crystal; space group; system; theory; remark; result
alpha-Al2O3; R-3c; Ca on Al's site, net spin 3 μB at charge +2 and 2 μB at charge +1; r²SCAN + one-dimensional multiphonon theory with HSE06 coupling; "the spin is unsure; one charge would lose its carrier to a band; such values missed their lab check badly, and real capture can be far faster"; direct multiphonon capture cross-section at 300 K (hole capture at charge +1) 3.4e-24 cm²
amorphous HfO2 with 6.7 OH/nm²; -; "reaction [C4H9O3P]H* + Hf(OtBu)4 → [C4H9O3P]Hf(OtBu)3* + tBuOH (Hf(OtBu)4 = tetrakis(tert-butoxo)hafnium) at a full inhibitor layer of butylphosphonic acid (bound by BuPO3H2 + OH* → PC4H10O3* + H2O; 3.3 per nm²), less one molecule per cell,, 10 Pa gas pressure, 1.19 nm² cell"; transition-state theory on optB88-vdW//r²SCAN+rVV10; "not checked against measurements; one patch of a glass that a learned potential made; with estimated vibrations"; log10 of the reaction probability per collision (250 °C) -2.7
amorphous SiO2 with a surface OH density of 4.1 nm⁻²; -; "etch step (*O)SiF3 + PF3(g) → *OPF2 + SiF4(g) (PF3 breaking the last Si-O back bond; once the site has reacted with 2 HF), at the silicon atom originally bound to fluorine at 1.56, 1.57 and 1.57 Å and to oxygen at 1.60 Å, with the 1.60 Å bond being cleaved, 1.45 nm² slab model"; r²SCAN+rVV10; "this method missed its lab check on barriers; a higher saddle may lie on the way; one patch of a glass that a learned potential made; one site of one small amorphous model; the surface is metastable, as it has a lower form"; "activation barrier (from the adsorbed state) 1.77 eV; transition-state energy (relative to the separated reactants) 1.38 eV; reverse barrier (from the adsorbed products) 1.30 eV; overall barrier (largest rise from any state to a later one, desorption included) 1.77 eV"
amorphous InGaZnO4; -; "O atom (bonded to 2 In and 2 Zn; 3.78 Å from the defect) at an O vacancy holding one H (charge +1; as H on metal; the missing O was bonded to 1 In, 1 Ga and 1 Zn; nearest metals Ga at 2.0 Å, In at 2.3 Å, Zn at 2.5 Å, Ga at 2.8 Å and Ga at 3.2 Å)"; HSE06 on r²SCAN geometries; "such values missed their lab check; a learned potential made the glass"; quadrupole coupling C_Q of ¹⁷O -1.90 MHz
second intermediate in the aqueous cleavage of the Si-N bond of Si(CH3)(NH2)2-NHSiH3 (a cluster model of SiCN) by acid hydrolysis with H3O⁺; -; "3 further explicit waters, etchant at 1 mol/L, associative path; at this point: adduct"; ωB97M-V/SMD//B3LYP-D4; -; "Si-N Wiberg bond order (bond to the leaving group) 0.77; intrinsic atomic orbital charge on the central Si 1.66 e; intrinsic atomic orbital charge on the leaving N -1.17 e; Si-O Wiberg bond order (new bond) 0.51"
CoSi; P213; free-standing 0.22 nm thick (100) film, 4 atomic layers, both faces Co/Si-terminated and cut 0.87 Å above the next Co/Si layer; RPBE on rescaled r²SCAN geometries; "this method missed its lab check on elements' work functions; the relaxation wasn't fully converged"; work function 4.79 eV
AlH(CH3CH(CH3)O) adsorbed on Al-terminated γ-TiAl(110); -; -; rev-vdW-DF2; -; "net Bader charge on the adsorbate -0.56 e; work function change on adsorption (one adsorbate per 1.37 nm²) -0.30 eV; highest harmonic wavenumber of the adsorbate 3018 cm-1"
gaseous SiF(OH)3; -; name: fluorotrihydroxysilane; ωB97M-V without VV10//ωB97X-D3(BJ); not checked against measurements; mean static electronic polarizability 5.24 Å³
Ni vacancy on Al-terminated D513 Ni2Al3(0001); -; most stable bulk-truncated termination; RPBE + transition-state theory with r²SCAN vibrations; "the same calculation in r2SCAN missed its lab check on pure metals' adatoms; this ideal face wouldn't be stable in equilibrium"; "log10 of the defect's own diffusion coefficient in cm²/s at 300 °C -16.5; log10 of the surface mass-transport diffusivity δD in cm³/s at 100 °C (stoichiometric crystal) -39.0; log10 of the surface mass-transport diffusivity δD in cm³/s at 300 °C (stoichiometric crystal) -28.2; log10 of the surface mass-transport diffusivity δD in cm³/s at 400 °C (stoichiometric crystal) -25.2"
clean (110) facet of W; -; "reaction MoF6 → MoF5* + F* at a full inhibitor layer of trimethoxy(propyl)silane (bound by Si(nPr)(OMe)3 → SiC5H13O2* + CH2O* + ½ H2; 2.0 per nm²), simulation cell cross-section 1.48 nm²"; optB88-vdW//r²SCAN+rVV10; "not checked against measurements; from a constrained structure, not a true saddle; the inhibitors move aside, over an unknown barrier"; "transition-state energy (relative to the separated reactants) -2.42 eV; shift of the transition-state energy by the inhibitor (inhibited less uninhibited surface, each at its best site) 0.29 eV"
the reaction Al(CH3)F2* → Al(CH3)F* + F* on Al/Ni-terminated NiAl(110); -; -; harmonic transition-state theory on r²SCAN+rVV10//rev-vdW-DF2; the same calculation in rev-vdW-DF2 missed its lab check on barriers; "log10 of the forward rate constant in s⁻¹ (200 °C) 4.4; log10 of the forward rate constant in s⁻¹ (300 °C) 5.9; log10 of the forward rate constant in s⁻¹ (400 °C) 7.0; log10 of the backward rate constant in s⁻¹ (300 °C, per site at unit coverages) 11.8; log10 of the reaction probability per collision from the gas (300 °C) 0.0"
bare TiN(100); -; "reaction Hf(NMe2)4 → C8H23HfN4* + H* (by C-H scission, on the surface's metal atoms; Hf(NMe2)4 = tetrakis(dimethylamido)hafnium) at a full inhibitor layer of acetic acid (bound by AcOH → C2H3O2* + ½ H2; 5.6 per nm²), 1.78 nm² cell, gas at 10 Pa"; transition-state theory on rev-vdW-DF2//r²SCAN+rVV10; "not checked against measurements; from a constrained structure, not a true saddle; with estimated vibrations"; log10 of the reaction probability per collision (250 °C) -37.9
antipolar orthorhombic (Pbca) ZrO2 with Be on 6.25% of the cation sites and compensating vacancies on 3.12% of the O sites; -; stress-free, one quasi-random Zr30Be2O62 cell; DFT-r2SCAN; not checked against measurements; energy relative to the polar Pca21 phase 1.6 meV per formula unit
unimolecular decomposition of the free AsF2 cation to F + AsF⁺; -; -; ωB97M-V//ωB97X-D3(BJ); not checked against measurements; dissociation energy at 0 K 4.79 eV
clean (111) facet of Cu; -; CF3COOH adsorbed, 10 Pa gas pressure, 0.88 nm² cell; transition-state theory on rev-vdW-DF2//r²SCAN+rVV10; this method missed its lab check on desorption; log10 of the equilibrium fractional coverage by the intact molecule, ignoring reactions (250 °C) -9.4
reaction SiI* + H* → HI* + Si* on Si-terminated hexagonal MoSi2(10-11); -; -; harmonic transition-state theory on r²SCAN+rVV10//rev-vdW-DF2; "the same calculation in rev-vdW-DF2 missed its lab check on barriers; no saddle was found on the path"; "log10 of the forward rate constant in s⁻¹ (200 °C, per site at unit coverages) -5.8; log10 of the forward rate constant in s⁻¹ (300 °C, per site at unit coverages) -2.2; log10 of the forward rate constant in s⁻¹ (400 °C, per site at unit coverages) 0.3; log10 of the backward rate constant in s⁻¹ (300 °C, per site at unit coverages) 9.6"
antipolar orthorhombic (Pbca) ZrO2 with Ba on 3.12% of the cation sites and compensating vacancies on 1.56% of the O sites; -; clamped to the polar phase's (111) plane at +2% biaxial strain, in its own lowest orientation, one quasi-random Zr31BaO63 cell; DFT-r2SCAN; not checked against measurements; energy relative to the polar Pca21 film 1.9 meV per formula unit
amorphous In-Ga oxide (In:Ga = 1:2); -; "In atom (neighbours O at 2.07, 2.11, 2.13 and 2.24 Å; nearest metal Ga at 2.81 Å; 2.77 Å from the defect) with the most spin in its sphere at an O vacancy holding one H (charge 0; as H on metal; the missing O was bonded to 3 In and 1 Ga; nearest metals Ga at 1.8 Å, In at 2.2 Å, In at 2.4 Å, In at 2.8 Å and Ga at 3.0 Å)"; HSE06 on r²SCAN geometries; "a learned potential made the glass; this form is never the stable one in HSE06"; "net s spin on the atom (in its PAW sphere) 0.095 electrons; net p spin on the atom (in its PAW sphere) 0.061 electrons; net d spin on the atom (in its PAW sphere) 0.016 electrons"
amorphous In-Zn mixed oxide with a molar In-to-Zn ratio of 5:1; -; "In atom (bonded to 4 O and 1 H; to 4 O without the defect; 1.92 Å from the defect) at interstitial H (charge -1; as H on metal; nearest metals In at 1.9 Å, In at 1.9 Å, Zn at 2.8 Å, Zn at 2.9 Å and In at 3.1 Å)"; LAK on r²SCAN geometries; "such values missed their lab check, which had only other elements; a learned potential made the glass; usually not the lowest form at this charge; includes a lasting rearrangement of the glass"; quadrupole coupling C_Q of ¹¹⁵In 238 MHz
H3O⁺-assisted cleavage of the Si–O bond by HF in water for the SiF3-OSi(OSiH3)3 cluster model of SiO2; -; associative reaction path, 1 M etchant as a preformed complex, 3 added explicit waters; ωB97M-V/SMD//B3LYP-D4; this method missed its lab check; "Gibbs energy barrier at 25 °C (largest rise from the reactants or any minimum reached first) 46.9 kJ/mol; log10 of the Eyring rate per bond in s⁻¹ (25 °C, 1 mol/L of preassociated etchant) 4.6"
amorphous In-Ga-Zn-O (In:Ga:Zn = 4:2:3); -; "O atom (bonded to 1 In and 2 Ga; 3.87 Å from the defect) at interstitial H (charge -1; as a hydroxyl; nearest metals In at 2.3 Å, In at 2.5 Å, Zn at 2.5 Å, In at 2.6 Å and In at 2.8 Å)"; HSE06 on r²SCAN geometries; "such values missed their lab check; a learned potential made the glass; metals trap two of the electrons, and in HSE06 such forms are almost never as stable as charge +1"; quadrupole coupling C_Q of ¹⁷O 5.53 MHz
rock-salt MgO; -; platinum-on-magnesium substitution, defect conc. 1E20/cm³, zero charge, 2 unpaired e⁻; PBEsol (partly with r²SCAN force constants) + T-matrix and Boltzmann transport; "the same calculation in r2SCAN missed its lab check; leaves out scattering by the defect's spin or reorientation"; "mean phonon-defect scattering rate (2 THz) 12 ns⁻¹; mean phonon-defect scattering rate (3 THz) 470 ns⁻¹; mean phonon-defect scattering rate (4 THz) 170 ns⁻¹; mean phonon-defect scattering rate (6 THz) 55 ns⁻¹; mean phonon-defect scattering rate (8 THz) 54 ns⁻¹; mean phonon-defect scattering rate (12 THz) 120 ns⁻¹"
amorphous In-Zn mixed oxide with a molar In-to-Zn ratio of 1:2; -; "Zn atom (neighbours O at 2.00, 2.02, 2.03 and 2.07 Å; H at 1.69 Å; nearest metal In at 3.03 Å; 1.69 Å from the defect) at interstitial H (charge 0; as H on metal; nearest metals Zn at 1.7 Å, Zn at 1.8 Å, Zn at 2.9 Å, In at 3.1 Å and Zn at 3.2 Å)"; DFT-r2SCAN; "a learned potential made the glass; the isotropic part lacks core polarization; this form is never the stable one in HSE06"; "isotropic ⁶⁷Zn hyperfine coupling -43.0 MHz; principal ⁶⁷Zn hyperfine value (smallest in size) -30.6 MHz; principal ⁶⁷Zn hyperfine value (middle in size) -35.8 MHz; principal ⁶⁷Zn hyperfine value (largest in size) -62.7 MHz"
zinc-blende AlAs; F-43m; vanadium-on-aluminum substitution, defect conc. 1E20/cm³, zero charge, 2 unpaired e⁻; r²SCAN + T-matrix and Boltzmann transport; "this method missed its lab check; leaves out scattering by the defect's spin or reorientation"; "lattice thermal conductivity at 300 K (free paths limited by boundaries to 20 nm) 8.11 W/(m K); lattice thermal conductivity at 300 K (free paths limited by boundaries to 100 nm) 19.3 W/(m K); lattice thermal conductivity at 300 K (free paths limited by boundaries to 1000 nm) 38.9 W/(m K)"